First-principles data

## amorphous InGaZnO4 (cooled at 270 K/ps), O atom (bonded to 2 Ga and 1 Zn; 2.85 Å from the defect) at interstitial H (charge +1; as a hydroxyl; nearest metals Ga at 2.4 Å, Zn at 2.6 Å, Ga at 2.6 Å, In at 2.7 Å and In at 2.7 Å)
r2SCAN results
remark: such values missed their lab check; a learned potential made the glass
¹⁷O quadrupolar coupling constant C_Q: 4.54 MHz
η$_Q$: 0.83